Simulation summary

PBEsol ΔSCF on r2SCAN+rVV10 geometries predicts that a surface W atom (bonded to 10 W, and to N of the adsorbate; 0.1 Å above the adsorbate-free surface's top heavy atom; one of 3 alike) beside the adsorbed product of the step Hf(NMe2)4 → Hf(NMe2)3* + NMe2* on bare W(110) (coverage 0.88 per nm²) (remark: its lab check passed, but had no case like this; the product may have lower forms) has an E_B(W 4f7/2) (E_F = 0, calibrated to one experimental line) of 31.22 eV and a W 4f7/2 core-level shift with respect to the substrate line of -0.17 eV.